Simulation summary

[DFT-r2SCAN] BiSrLi in Pnma, orthorhombic: shear modulus G = 25 GPa, elastic modulus = 60 GPa
[r²SCAN+rVV10] RhYSi2 in Cmcm, orthorhombic: mass density = 5.87 g cm⁻³, formation energy with respect to competing phases = 32 meV atom⁻¹, crystal binding energy relative to isolated atoms = 5.94 eV atom⁻¹, total density of states (TDOS) at EF = 0.41 per eV per atom
[AMSET without the carriers' screening of phonons (r²SCAN's bands fitted to HSE06's, with spin-orbit coupling)] Pt3SeS2 in P42/mmc, temperature: 900, bands: hse06, carriers: holes, doping: 19: p-type carrier mobility at 900 K computed with AMSET = 32 cm²/Vs, μh (AMSET, 900 K, second-best axis) = 39 cm²/Vs, POP share of the total hole scattering rate at 900 K (pure crystal) = 81 %, inverse hole lifetime due to polar phonons in the impurity-free crystal at 900 K = 45.3 per ps, hole drift mobility μ computed using AMSET at a carrier density of 10¹⁹ cm⁻³ and 900 K = 25 cm²/Vs, hole conductivity σp from AMSET (10¹⁹ holes/cm³, 900 K) = 39 S/cm
[r²SCAN+U] Ni2Nd3Sb3O14 in C2, monoclinic, temperature: 300: 4-phonon to total scattering rate ratio τ_4ph⁻¹/τ_tot⁻¹ for heat-carrying modes (phonon BTE, r2SCAN+U, 300 K) = 4.8 %, mean free path at which the normalized cumulative κph reaches 0.5 at room temperature in r²SCAN+U BTE calculations = 69.2 nm
[DFT-r2SCAN] HfBeGe in P63/mmc: net magnetic moment μ = 0.00 μB/atom
[r²SCAN+rVV10] Pd5Mg3Li13Ge5Te3(0001) surface in R3m, rhombohedral: surface energy = 0.38 J/m^2
[DFT-r2SCAN] Ni2CoSi6 in Immm, orthorhombic, spin-orbit: if heavy: minimum over directions of the phonon-limited resistivity ρ at room temperature (r2SCAN, with SOC correction if any) = 5.82 μΩ-cm, ρ_max/ρ_min over directions (r2SCAN, SOC-corrected where applicable) = 1.02, phonon contribution to the resistivity at 77 K from Ziman's formula with the r2SCAN functional and any spin-orbit coupling (SOC) correction = 0.49 μΩ-cm, d ln ρe-ph/dT at room temperature (r2SCAN, SOC-corrected where applicable) = 0.427 % per K, electron mean free time in the Drude model at room temperature = 29.3 fs, r2SCAN plasma frequency = 5.32 eV
[DFT-r2SCAN] FeSb2 in Pnnm, (110) surface: vacuum work function = 4.60 eV
[DFT-r2SCAN] Na3Ca4N9F8(100) surface in C2/m, monoclinic: surface energy = 0.14 J/m^2
[DFT-HSE06] MoNOF7 in P1, triclinic: calculated E_gap = 4.87 eV
[r²SCAN+U] Bi3Fe2GaO9 in Cc: shear modulus G = 42 GPa, elastic modulus = 112 GPa
[DFT-r2SCAN] TaOsZnAl in F-43m, temperature: 300: κL along c at room temperature (r2SCAN-BTE) = 5.67 W/m-K
[Boltzmann equation in r²SCAN] MgAg2GeSe4 in I-42m, tetragonal, temperature: 300: orientation-averaged phonon thermal conductivity at room temperature from r²SCAN Boltzmann transport calculations = 0.75 W/m-K, smallest principal value of the lattice thermal conductivity tensor at room temperature from the Boltzmann transport equation with r²SCAN = 0.56 W/m-K, ratio of maximum to minimum directional lattice thermal conductivity at room temperature from the Boltzmann transport equation with the r2SCAN functional = 1.50, average phonon linewidth-to-frequency ratio at room temperature from the Boltzmann transport equation with r2SCAN = 7.32 %, off-diagonal fraction κOD/κL at room temperature (BTE, r2SCAN) = 21.02 %
[AMSET without the carriers' screening of phonons (r²SCAN's bands fitted to HSE06's, with spin-orbit coupling)] indium monosulfide in P6_3/mmc, hexagonal, temperature: 900, bands: hse06, carriers: holes, doping: 19: p-type carrier mobility at 900 K computed with AMSET = 8 cm²/Vs, μh (AMSET, 900 K, second-best axis) = 3 cm²/Vs, POP share of the total hole scattering rate at 900 K (pure crystal) = 86 %, inverse hole lifetime due to polar phonons in the impurity-free crystal at 900 K = 252.5 per ps, hole drift mobility μ computed using AMSET at a carrier density of 10¹⁹ cm⁻³ and 900 K = 7 cm²/Vs, hole conductivity σp from AMSET (10¹⁹ holes/cm³, 900 K) = 11 S/cm
[DFT-PBEsol] Ni5CuS4 in C2, monoclinic: mass density = 6.14 g cm⁻³, formation energy with respect to competing phases = 21 meV atom⁻¹, total density of states (TDOS) at EF = 0.43 per eV per atom
[DFT-HSE06] Pt2TiO6 in P-31m: calculated E_gap = 3.31 eV
[r²SCAN+rVV10, from the Fermi surface] BiSn2In in Pmmn, orthorhombic: average plasma frequency = 7.29 eV
[DFT-r2SCAN] Bi11La13O24Se12(102) surface in Amm2, orthorhombic (remark: may be polar): surface energy = 0.89 J/m^2
[DFT-r2SCAN] Y4C5 in Pbam, orthorhombic: ΔHf = -0.47 eV atom⁻¹
[DFT-r2SCAN] InCdMg5NaO8 in P1, triclinic: net magnetic moment μ = 0.00 μB/atom
[DFT-r2SCAN] V2W2FeB4 in C2/m (remark: the magnetic order is undecided): maximum atomic magnetic moment μ_max = 1.69 Bohr magnetons, spontaneous magnetization = 0.00 T, magnitude of the spin polarization at the Fermi level = 0.00 %, magnetic energy difference ΔE = E_other − EFM (lowest-energy other order) = -2 meV per magnetic atom
[r²SCAN+rVV10] P2S3 in P21/c: K0 = 20 GPa
[Boltzmann equation in PET-MAD, on a structure that the potential relaxed and DFT didn't] Li3Nb2VMoRu4Ge4 in Cm, temperature: 300: orientationally averaged κph at room temperature from the BTE with MLIP force constants = 13.20 W/m-K, maximum directional lattice thermal conductivity κ_lat at room temperature (BTE with MLIP force constants) = 14.30 W/m-K, LTC in the most thermally resistive direction at room temperature from the phonon Boltzmann equation with MLIP force constants = 12.52 W/m-K, κL anisotropy (max/min) at room temperature from the phonon BTE with an ML potential = 1.14, average isotopically pure lattice thermal conductivity at room temperature (BTE, machine-learning potential) = 14.03 W/m-K, average phonon linewidth as a percentage of frequency at room temperature from a BTE calculation with a machine learning potential (MLP) = 0.43 %
[DFT-r2SCAN] RuSi2 in P4/mmm, tetragonal: atomic volume = 14.3 Å³/atom
[r²SCAN+U] orthorhombic cesium molybdate: K0 = 22 GPa
[DFT-HSE06] In2MgN2 in R-3m, rhombohedral: hole density-of-states effective mass (HSE06) = 3.82 mₑ, HSE06 hole complexity factor = 19.2, HSE06 hole effective mass along the lightest direction = 0.20 mₑ, HSE06 hole effective mass along the heaviest direction = 3.94 mₑ, minimum vertical separation between the two highest valence bands near the VBM (HSE06) = 0.37 eV, assured hole Fermi surface complexity factor (HSE06) = 19.2
[DFT-r2SCAN] marcasite-type ruthenium diphosphide(001) surface: surface energy = 1.84 J/m^2
[r²SCAN+U] CuAg3O2 in R-3m, rhombohedral: atomic volume = 16.6 Å³/atom
[DFT-r2SCAN] ZnRh8GeSi2(210) surface in Pm, monoclinic: surface energy = 1.87 J/m^2
[DFT-r2SCAN] Mo6Nb5Hf in P4/mmm, tetragonal: r2SCAN electron-phonon resistivity at room temperature in the lowest-resistivity direction = 15.22 μΩ-cm, resistivity ratio of the least conductive to the most conductive direction at the r2SCAN level = 2.52, r2SCAN electron-phonon resistivity at 77 K in the Ziman approximation = 2.94 μΩ-cm, temperature coefficient of resistivity (TCR) due to electron-phonon scattering at room temperature, calculated with r2SCAN = 0.362 % per K, electron transport lifetime τtr at room temperature (Drude model, r2SCAN) = 8.1 fs, r2SCAN plasma frequency = 5.63 eV
[DFT-r2SCAN] ZrPtPb in F-43m, temperature: 300: maximum directional lattice thermal conductivity at room temperature from the Boltzmann transport equation with r2SCAN = 10.84 W/m-K, lattice contribution to the thermal conductivity at room temperature (directional average, single isotope per element, r2SCAN + BTE) = 10.97 W/m-K, relative weight of four-phonon processes in the scattering of heat-conducting phonons at room temperature (r2SCAN Boltzmann transport) = 4.3 %, MFP below which phonons contribute 50% of κ_lat at room temperature (r²SCAN, BTE) = 95.3 nm, κ_lat along the a axis at room temperature from the phonon Boltzmann equation in r2SCAN = 10.84 W/m-K, κ_lat,b (300 K, BTE, r2SCAN) = 10.84 W/m-K
[DFT-HSE06] cubic germanium telluride: calculated smallest direct gap = 0.44 eV, calculated Eg^SOC = 0.30 eV, mass density = 6.30 g cm⁻³, formation energy with respect to competing phases = 55 meV atom⁻¹ [observed: density = 6.14 g/cm³ (halite); GeTe (R3m): optical gap = 0.5 eV]